First-principles data

Within GGA-PBEsol, CaBi2 [Cmcm, #63] is found to have a formation energy of -0.59 eV/atom.
Al at the Sn position (next to 6 Ag and 3 Sc) in ScAgSn [P31m, #157] (substitution level 1/9) was studied in LDA, where its N(E) within ~0.4 eV of EF equals 0.359 states/eV per atom.